Computed values

When YAuAgGa (Imm2) is calculated with r²SCAN, the bulk modulus is 96 GPa.
When VZnCd2Ga3 (C2/m) is calculated with HSE06, the bulk modulus is 88 GPa.
We ran PBEsol on Zr2Ga (I4/mcm) and found that its bulk modulus is 115 GPa.
We ran PBEsol on La4Sn3 (I-43d) and found that its bulk modulus is 50 GPa.
When HgTl4S2 (P-1) is calculated with PET-MAD-S 1.6+D3(BJ) (machine-learned potential), the bulk modulus is 13 GPa.
We ran MACE-MPA-0 (machine-learned potential) on Ti8Ta4Co3Ni (I4/mmm) and found that its bulk modulus is 158 GPa.
When Sc3Pt3CuGe2 (P-62m) is calculated with PBEsol, the bulk modulus is 158 GPa.
We ran MACE-MPA-0 (machine-learned potential) on FeCo5Pd (R3m) and found that its bulk modulus is 174 GPa.
We ran SevenNet-l3i5 (machine-learned potential) on Au3Ag2In (P-6m2) and found that its bulk modulus is 93 GPa.
We ran rVV10 on HgInCl (I4/mmm) and found that its bulk modulus is 21 GPa.
We ran r²SCAN on Ti4Pt2SiGe3 (Amm2) and found that its bulk modulus is 165 GPa.
We ran PBEsol on TiCu2Al (P6_3/mmc) and found that its bulk modulus is 144 GPa.